Simulation summary

ωB97M-V//ωB97X-D3(BJ) gives gaseous Ru(PF3)2 (name: bis(trifluorophosphine)ruthenium) a Ru 4d character of the excess-electron orbital in the relaxed anion of 55 %, a P 3p character of the excess-electron orbital in the relaxed anion of 18 %, a P 3s character of the excess-electron orbital in the relaxed anion of 12 %, a F 2p character of the excess-electron orbital in the relaxed anion of 7 %, a proportion of the added electron's orbital lying outside the occupied shells of the free atoms at the optimized anion geometry of 8 % and a √⟨r²⟩ of the excess-electron orbital at the anion's equilibrium structure of 1.9 Å. ωB97M-V//ωB97X-D3(BJ) predicts that gaseous Ru(CO)2(NH3) (name: amminedicarbonylruthenium) has a Ru 4d character of the excess-electron orbital in the relaxed anion of 28 %, a C 2p character of the excess-electron orbital in the relaxed anion of 18 %, a Ru 5s character of the excess-electron orbital in the relaxed anion of 14 %, a C 2s character of the excess-electron orbital in the relaxed anion of 11 %, an O 2p character of the excess-electron orbital in the relaxed anion of 6 % and a proportion of the added electron's orbital lying outside the occupied shells of the free atoms at the optimized anion geometry of 23 %. ωB97M-V//ωB97X-D3(BJ) gives gaseous Ru(C4H6)(CO) (name: (butadiene)(carbonyl)ruthenium) a Ru 4d character of the excess-electron orbital in the relaxed anion of 55 %, a C 2p character of the excess-electron orbital in the relaxed anion of 33 %, an O 2p character of the excess-electron orbital in the relaxed anion of 4 %, a proportion of the added electron's orbital lying outside the occupied shells of the free atoms at the optimized anion geometry of 5 % and a √⟨r²⟩ of the excess-electron orbital at the anion's equilibrium structure of 1.9 Å. ωB97M-V//ωB97X-D3(BJ) gives gaseous RuCl2Br (name: bromodichlororuthenium) a Ru 4d character of the excess-electron orbital in the relaxed anion of 84 %, a Ru 5s character of the excess-electron orbital in the relaxed anion of 11 % and a √⟨r²⟩ of the excess-electron orbital at the anion's equilibrium structure of 1.2 Å.